Simulation summary

the rearranged, fluorinated (-111) surface of monoclinic HfO2 with fluorine on it, after adsorbing 4.6 molecules of HF per square nanometer (surface area of 1.31 nm² per cell) was studied in r2SCAN+rVV10 (remark: a rebuilt layer, which a real surface needn't reach; from a provisional projection), where its mean pre-modification ICOHP of the unbroken back bonds to Hf for a lifted surface O atom that binds 2 added H equals -6.22 eV and its average ICOHP of the intact O–Hf back bonds after modification for a lifted surface O atom bonded to 2 added H equals -3.61 eV.

Within DFT-PBEsol, S on C's site in 3C-SiC (F-43m) (charge +1, 1 unpaired electron) is found to have a S self-force constant (same in all directions) of 17.9 eV/Å².